Simulation summary

Compound  Symmetry  System  Theory  Remark  Formation energy with Fermi level in mid gap [eV]
defect chalcopyrite Ga2S4Zn  -  lithium atom occupying a zinc lattice site (Li_Zn), in the growth that favours it most  r2SCAN with HSE06 band edges  further charges may be stable  0.11
alpha-spodumene (AlLiO6Si2)  -  magnesium atom occupying a lithium lattice site (Mg_Li), in the growth that favours it most  r2SCAN with HSE06 band edges  -  -0.37
Al4SnSe7  Pc  interstitial H, in the growth that favours it most  r2SCAN+rVV10 with HSE06 band edges  -  1.71
CdS3Zn2  Cc, #9  sulfur on the cadmium site (S_Cd), in the growth that favours it most  r2SCAN with HSE06 band edges  -  2.21
Ca6GaN5  P6_3/mcm, #193  gallium monovacancy (V_Ga), in the growth that favours it most  r2SCAN with HSE06 band edges  -  1.65
Te-I  -  substitutional iodine impurity (I_Te), in the growth that favours it most  r2SCAN+rVV10 with HSE06 band edges  further charges may be stable  1.42
AgGaP2Se6  P-31c, #163  arsenic atom occupying a selenium lattice site (As_Se), in the growth that favours it most  r2SCAN+rVV10 with HSE06 band edges  -  1.04
B-type O3Y2  -  oxygen monovacancy (V_O), site 4i at 0.03 0 0.66, in the growth that favours it most  r2SCAN with HSE06 band edges  further charges may be stable  -1.84